Re7V2 (No. 164), under biaxial strain of -1.6% in the (0001) plane
functional: PET-OMAD-S (machine-learned potential)
energy relative to the unstrained structure: 11.78 meV per atom
average in-plane normal stress (+ tensile, − compressive): -8.371 GPa